First-principles data

Calculations on Ni12AlAgCu2 in P-1 with r²SCAN yield a density of states within about 0.4 eV of the Fermi level of 0.944 states/eV per atom, a spin polarisation near the Fermi level of -62.42 % and a largest spin moment on one atom of 0.694 μB. Calculations on Sc6Zn6SnPb2 in C2/m with PBEsol yield a density of states within about 0.4 eV of the Fermi level of 0.736 states/eV per atom. With LDA, we obtain for Fe2Ga2O5 in P-3m1 (FM state) a density of states within about 0.4 eV of the Fermi level of 0.449 states/eV per atom, a spin polarisation near the Fermi level of -77.99 % and a largest spin moment on one atom of 3.613 μB. With HSE06, we obtain for Sc6Co3AsP2 in C2 a density of states within about 0.4 eV of the Fermi level of 0.394 states/eV per atom. Calculations on Ru2CuAl6 in C2/m (Immm order) with HSE06 yield a density of states within about 0.4 eV of the Fermi level of 0.387 states/eV per atom. With LDA, we obtain for SrCu2O3 in Pmmn (-3% uniaxial strain along [001]) a density of states within about 0.4 eV of the Fermi level of 0.307 states/eV per atom. With r2SCAN-L, we obtain for Hf3ZrC2S2 in P3m1 a density of states within about 0.4 eV of the Fermi level of 0.215 states/eV per atom. With r²SCAN, we obtain for Sn3Mn3Se2Te4 in P3m1 a density of states within about 0.4 eV of the Fermi level of 0.232 states/eV per atom, a spin polarisation near the Fermi level of 14.94 % and a largest spin moment on one atom of 4.391 μB. With r²SCAN, we obtain for Ba2Cu2BiAs in P-6m2 a density of states within about 0.4 eV of the Fermi level of 0.174 states/eV per atom. Calculations on Pd10Au2SeS in I4/mmm with mTASK yield a density of states within about 0.4 eV of the Fermi level of 0.567 states/eV per atom. With PBEsol, we obtain for MnFe5Ni2 in I4/mmm a density of states within about 0.4 eV of the Fermi level of 1.355 states/eV per atom, a spin polarisation near the Fermi level of -21.87 % and a largest spin moment on one atom of 2.449 μB. With PBEsol, we obtain for Cd3Hg3Se5Te in C2/m a density of states within about 0.4 eV of the Fermi level of 0.356 states/eV per atom. Calculations on TaNb2Co8Al in R3m (+1% strain applied along the [0001] axis) with LDA yield a density of states within about 0.4 eV of the Fermi level of 1.336 states/eV per atom and a largest spin moment on one atom of 0.000 μB. With PBEsol, we obtain for Cr2TiVN4 in Cm a density of states within about 0.4 eV of the Fermi level of 0.462 states/eV per atom and a largest spin moment on one atom of 1.962 μB. With rev-vdW-DF2, we obtain for ordered TaTe1.75S0.25 in Pm ((001) plane strained biaxially by +4.5%) (remark: doubtful: this method may have relaxed the cell to another structure than the given one) a density of states within about 0.4 eV of the Fermi level of 0.701 states/eV per atom, an energy relative to the unstrained cell of 45.30 meV/atom and a mean in-plane stress, positive in tension of 4.721 GPa. Calculations on La2Cu2S5 in P42/m with LDA yield a density of states within about 0.4 eV of the Fermi level of 0.332 states/eV per atom. Calculations on In5GaP2As4 in P4mm (pressurized to 1.5 GPa) with WC yield a density of states within about 0.4 eV of the Fermi level of 0.477 states/eV per atom. Calculations on PdPtB in P2/m with HSE06 yield a density of states within about 0.4 eV of the Fermi level of 0.204 states/eV per atom. With r²SCAN, we obtain for TiTa2 in P63/mmc a density of states within about 0.4 eV of the Fermi level of 1.606 states/eV per atom. Calculations on YFeCd5 in P4/mmm ((110) plane strained biaxially by +1.6%) with HSE06 (remark: not the ground state) yield a density of states within about 0.4 eV of the Fermi level of 0.471 states/eV per atom and a largest spin moment on one atom of 3.123 μB. Calculations on LaCr4Se8 in R-3m (FM state) with r²SCAN yield a density of states within about 0.4 eV of the Fermi level of 0.296 states/eV per atom, a spin polarisation near the Fermi level of 75.76 % and a largest spin moment on one atom of 3.116 μB. Calculations on Nb2RuAl3 in P63/mmc with r²SCAN yield a density of states within about 0.4 eV of the Fermi level of 0.624 states/eV per atom, a shear modulus (Hill average) of 99.80 GPa, a Young's modulus (Hill average) of 252.4 GPa, an elastic constant C11 of 299.7 GPa, an elastic constant C12 of 102.4 GPa and an elastic constant C13 of 128.7 GPa. Calculations on Sr3TiFe2O9 in P4/mmm (+1.6% uniaxial strain along [110], other dimensions held) with PBEsol yield a density of states within about 0.4 eV of the Fermi level of 0.208 states/eV per atom, a spin polarisation near the Fermi level of -32.68 %, a largest spin moment on one atom of 2.688 μB, an energy relative to the unstrained cell of 2.570 meV/atom and a uniaxial stress, positive in tension of 4.913 GPa. Calculations on VCoGe in Pnma ((001) plane strained biaxially by -0.8%) with MGGAC (remark: doubtful: the average over energy may be far from the value at the Fermi level itself, and can even change the other way) yield a density of states within about 0.4 eV of the Fermi level of 0.727 states/eV per atom.